DFT results

Formula, Space group, Theory, Result
CuSc5, C2/m, r2SCAN, stiffness matrix element C44 41.0 GPa; stiffness matrix element C55 32.9 GPa; stiffness matrix element C66 36.4 GPa; stiffness matrix element C15 -6.4 GPa; stiffness matrix element C25 -4.2 GPa; stiffness matrix element C35 7.7 GPa
PdMgEu, Pnma, r2SCAN, stiffness matrix element C11 81.7 GPa; stiffness matrix element C12 43.5 GPa; stiffness matrix element C13 33.4 GPa; stiffness matrix element C22 74.5 GPa; stiffness matrix element C23 45.2 GPa; stiffness matrix element C33 76.9 GPa
K2CdP2O7, C2/c, r2SCAN, stiffness matrix element C46 -0.6 GPa
V2CuSe4, Pm, r2SCAN, stiffness matrix element C44 21.6 GPa; stiffness matrix element C55 20.1 GPa; stiffness matrix element C66 38.4 GPa; stiffness matrix element C15 1.9 GPa; stiffness matrix element C25 -3.4 GPa; stiffness matrix element C35 0.0 GPa
C14H19NO5, P1, r2SCAN+rVV10, stiffness matrix element C11 25.7 GPa; stiffness matrix element C12 11.1 GPa; stiffness matrix element C13 6.5 GPa; stiffness matrix element C22 16.6 GPa; stiffness matrix element C23 6.0 GPa; stiffness matrix element C33 23.3 GPa
Fe2Sb3Se, Pm, r2SCAN, stiffness matrix element C11 139 GPa; stiffness matrix element C12 56.5 GPa; stiffness matrix element C13 28.2 GPa; stiffness matrix element C22 76.0 GPa; stiffness matrix element C23 14.8 GPa; stiffness matrix element C33 186 GPa
C11H17N5S2, P-1, r2SCAN+rVV10, stiffness matrix element C45 -0.5 GPa; stiffness matrix element C46 0.7 GPa; stiffness matrix element C56 0.9 GPa
pyrite CuS2, -, r2SCAN, stiffness matrix element C11 120 GPa; stiffness matrix element C12 70.0 GPa; stiffness matrix element C44 47.8 GPa
HfTa14Nb, Cmmm, r2SCAN, stiffness matrix element C44 52.6 GPa; stiffness matrix element C55 66.0 GPa; stiffness matrix element C66 72.6 GPa
Sc5SiTe5, C2/m, r2SCAN+rVV10, stiffness matrix element C11 117 GPa; stiffness matrix element C12 21.6 GPa; stiffness matrix element C13 34.9 GPa; stiffness matrix element C22 152 GPa; stiffness matrix element C23 21.8 GPa; stiffness matrix element C33 117 GPa
Al3Ta4Zr2C3, C2/c, r2SCAN, stiffness matrix element C44 117 GPa; stiffness matrix element C55 117 GPa; stiffness matrix element C66 123 GPa; stiffness matrix element C15 0.5 GPa; stiffness matrix element C25 0.3 GPa; stiffness matrix element C35 1.2 GPa
MgPd5P2, Immm, r2SCAN, stiffness matrix element C44 42.5 GPa; stiffness matrix element C55 8.2 GPa; stiffness matrix element C66 55.9 GPa